First-principles data

1. GaAl3P4 (Amm2), neutral Al vacancy (site 2 of 2), 32-atom cell, from the pure elements: r2SCAN formation energy E_f 5.44 eV
2. LaRhPtAl2 (P4/nmm, tetragonal), V_{La}× defect, 30-atom cell, from the pure elements: MS-B86bl (remark: doubtful: it includes the strain energy of another functional's geometry) formation energy E_f 4.35 eV